Simulation summary

formula, space group, case, method, remark, result
TiZrHfN3, "Imm2, #44", "neutral N monovacancy (VN) (site 3 of 3), 30-site supercell", PBE, -, electronic DOS in a window of about ±0.4 eV centered on the Fermi energy 0.385 states/eV per atom
PtTiSe3Te, -, ultrathin sheet, PBEsol, doubtful, electronic DOS in a window of about ±0.4 eV centered on the Fermi energy 0.239 states/eV per atom
Sn3Si4, "Cm, #8", "neutral O interstitial (O_i), 42-site supercell", revPBE, -, electronic DOS in a window of about ±0.4 eV centered on the Fermi energy 0.132 states/eV per atom
HfTiSi2, P21/m, "Sb substituting for Si (next to 4 Hf, 2 Si and 3 Ti), 1 in 16", PBEsol, "doubtful: the average over energy may be far from the value at the Fermi level itself, and can even change the other way", electronic DOS in a window of about ±0.4 eV centered on the Fermi energy 0.383 states/eV per atom
Ta7ZrC8, "P2/m, #10", -, TPSS, -, electronic DOS in a window of about ±0.4 eV centered on the Fermi energy 0.313 states/eV per atom
InTiZrC, "P-6m2, #187", -, PBEsol, -, electronic DOS in a window of about ±0.4 eV centered on the Fermi energy 0.366 states/eV per atom
Hf4CN3, "Cmmm, #65", -, PBE+SOC, -, electronic DOS in a window of about ±0.4 eV centered on the Fermi energy 0.264 states/eV per atom
PtInGa, F-43m, "Pd substituting for Pt, 1 in 8", PBEsol, -, electronic DOS in a window of about ±0.4 eV centered on the Fermi energy 0.426 states/eV per atom
Mo4ZrHf, "F-43m, #216", -, LDA, -, electronic DOS in a window of about ±0.4 eV centered on the Fermi energy 0.605 states/eV per atom
Al4Ni3Pt, "C2/m, #12", "Pt-site Zn (ZnPt), 1 of 4 replaced", PBE, -, electronic DOS in a window of about ±0.4 eV centered on the Fermi energy 0.355 states/eV per atom
AgAlTe2, Pm, "Cd substituting for Ag (site 3 of 4), 25% Cd", PW91, -, electronic DOS in a window of about ±0.4 eV centered on the Fermi energy 0.461 states/eV per atom
Ti4Ge3Si5, "C2, #5", -, PBEsol, -, electronic DOS in a window of about ±0.4 eV centered on the Fermi energy 0.361 states/eV per atom
SiC, P63/mmc, "neutral Si vacancy, 36-atom cell", PBEsol, doubtful, electronic DOS in a window of about ±0.4 eV centered on the Fermi energy 0.253 states/eV per atom
Ni4Pd2PtFe, "Pmm2, #25", "neutral Ni monovacancy (VNi) (site 4 of 4), biaxial ε∥ = -0.5% on (010) ≡ {100}_tet, 32 atoms/cell", r²SCAN, -, electronic DOS in a window of about ±0.4 eV centered on the Fermi energy 0.841 states/eV per atom; spin polarisation in the vicinity of the Fermi level -56.01 %; net spin magnetisation per cell 26.94 Bohr magnetons; maximum site-projected spin moment 3.252 Bohr magnetons
Mo3Nb2ZrC6, "P2/m, #10", -, WC, -, electronic DOS in a window of about ±0.4 eV centered on the Fermi energy 0.427 states/eV per atom
rock salt ZrC, -, "C-site O (OC), 1 of 16 replaced", rVV10, -, electronic DOS in a window of about ±0.4 eV centered on the Fermi energy 0.188 states/eV per atom
NbW2S6, -, "Bi substituting for S (next to 1 Nb and 2 W) in a sheet, 1 in 30", optB88-vdW, -, electronic DOS in a window of about ±0.4 eV centered on the Fermi energy 0.322 states/eV per atom
VTaTi2Si4, "Pmm2, #25", "vanadium-site Pb (Pb_V), 1 of 4 replaced", vdW-DF-cx, -, electronic DOS in a window of about ±0.4 eV centered on the Fermi energy 0.612 states/eV per atom
Pt3PdSi4, Pm, "neutral Pt vacancy (site 1 of 3), 32-atom cell", WC, -, electronic DOS in a window of about ±0.4 eV centered on the Fermi energy 0.256 states/eV per atom
NbSiC2, "R3m, #160", "neutral Si antisite on the C site (SiC) (next to 3 Nb and 1 Si), 28-site supercell", LDA, -, electronic DOS in a window of about ±0.4 eV centered on the Fermi energy 0.386 states/eV per atom
filled skutterudite Fe4LaP12, -, "Fe-site Ru (RuFe), with 12.5% ruthenium", PBE, -, electronic DOS in a window of about ±0.4 eV centered on the Fermi energy 0.274 states/eV per atom
GaIn3Sb4, "R3m, #160", "neutral In antisite on the Sb site (InSb) (site 4 of 4), 32-site supercell", PBEsol, -, electronic DOS in a window of about ±0.4 eV centered on the Fermi energy 0.174 states/eV per atom
AlTi2N, "Cmcm, #63", "neutral Al monovacancy (VAl), 32-atom supercell, -0.5% in-plane biaxial strain, (10-10)-oriented in the ordered crystal's frame", PBEsol, -, electronic DOS in a window of about ±0.4 eV centered on the Fermi energy 0.542 states/eV per atom
gamma′-Co3Ta, -, -, PBEsol, "doubtful: the average over energy may be far from the value at the Fermi level itself, and can even change the other way", electronic DOS in a window of about ±0.4 eV centered on the Fermi energy 1.076 states/eV per atom